Calculated properties

DFT-r2SCAN predicts that orthorhombic In₂AsSb [Pmc2₁] has a bulk modulus of 50 GPa.
optB88-vdW predicts that neutral antisite germanium on the tin sublattice (4-fold site) in tetragonal La₂Ir₄Sn₃Ge [P4̄m2] (relative to the pure elements, supercell of 30 atoms) (remark: doubtful: it includes the strain energy of another functional's geometry) has a defect formation energy of -1.11 eV.
MS-PBEl predicts that cubic Ag₇Al [Fm3̄m] (remark: doubtful) has a density of states within about 0.4 eV of the Fermi level of 0.248 states/eV per atom.
MS1 gives the orthorhombic GaAl₂PSb₂ (100) surface [Imm2] (film 10.5 angstroms in thickness) an ionization energy of 5.23 eV.
r2SCANh gives monoclinic PbSn₃SeS₃ [Cm] a calculated band gap of 1.01 eV.
DFT-r2SCAN predicts that substitutional cobalt on the platinum site (4-fold site) in orthorhombic Ba₂Pt₃CuGe₄ [C222] (1-in-9 replacement) has a substitution energy of 1.77 eV.
DFT-HSE06 gives substitutional lanthanum on the molybdenum site in D019 MoIr₃ (1-in-6 replacement) a density of states within about 0.4 eV of the Fermi level of 0.443 states/eV per atom.
vdW-DF3-opt2 predicts that neutral antisite silicon on the carbon sublattice in hexagonal Zr₄C₂SiSn [P6̄m2] (32-site supercell) has a density of states within about 0.4 eV of the Fermi level of 0.377 states/eV per atom.